Simulation summary

Compound & Space group & Case & Functional & Remark & Result \\
\hline
Ru2CoNiSi8 & C2/m & +2% biaxial strain in the (001) plane & DFT (PBE) & - & DOS within ~0.4 eV of E$_{F}$ 0.242 states/eV per atom; E$_{strain}$ 8.324 meV atom⁻¹; direction-averaged in-plane stress σ$_{ip}$ (positive for tension) 4.881 GPa \\
intermetallic CaCdPd$_{5}$Zn$_{5}$ & P3m1 & - & r2SCAN meta-GGA & - & DOS within ~0.4 eV of E$_{F}$ 0.407 states/eV per atom \\
GaScBAs$_{3}$ & P6$_{3}$mc & on the lattice of GaAlBAs3 & PBE+D3(BJ) & - & DOS within ~0.4 eV of E$_{F}$ 0.480 states/eV per atom \\
Re$_{4}$S$_{5}$Te$_{3}$ & Pm & - & r²SCAN+rVV10 & - & DOS within ~0.4 eV of E$_{F}$ 0.292 states/eV per atom \\
CdNi3O4 & C2/m & +1.5% shear strain between [100] and [001] & DFT (PBE) & - & DOS within ~0.4 eV of E$_{F}$ 0.199 states/eV per atom; maximum site-projected spin moment 1.550 μ_B \\
hafnium tungsten zirconium sulfide HfWZr$_{2}$S$_{8}$ & C2/m & - & DFT (PBE) & - & DOS within ~0.4 eV of E$_{F}$ 0.375 states/eV per atom \\
Mo4SeTe7 & Pm & - & r²SCAN+rVV10 & - & DOS within ~0.4 eV of E$_{F}$ 0.312 states/eV per atom \\
hafnium tantalum niobium carbide HfTa$_{2}$Nb$_{3}$C$_{6}$ & Cm & +3% biaxial strain in the (100) plane & DFT (PBE) & - & DOS within ~0.4 eV of E$_{F}$ 0.331 states/eV per atom \\
AlVAs$_{2}$I$_{2}$ & Amm2 & - & DFT-LDA & - & DOS within ~0.4 eV of E$_{F}$ 0.606 states/eV per atom; maximum site-projected spin moment 2.118 μ_B \\
Co2SnSi & Imm2 & -3% biaxial strain in the (100) plane, other dimensions held & DFT (PBE) & - & DOS within ~0.4 eV of E$_{F}$ 0.593 states/eV per atom; direction-averaged in-plane stress σ$_{ip}$ (positive for tension) -12.72 GPa \\
MoW2N3 & P-62c & +1% biaxial strain in the (11-20) plane & DFT (PBEsol) & doubtful: the cell's symmetry or starting geometry may have kept it from a lower structure & DOS within ~0.4 eV of E$_{F}$ 0.551 states/eV per atom; E$_{strain}$ 4.782 meV atom⁻¹ \\
tantalum molybdenum carbide TaMo$_{2}$C$_{3}$ & P-6m2 & +1.6% uniaxial strain along [0001], other dimensions held & DFT (PBE) & - & DOS within ~0.4 eV of E$_{F}$ 0.410 states/eV per atom; E$_{strain}$ 6.638 meV atom⁻¹; uniaxial stress (+ tensile, − compressive) 12.12 GPa \\